[PBEsol] Be₂MgP₂ (P3̄m1) (remark: without LO-TO splitting): ω_max(Γ) = 527 cm⁻¹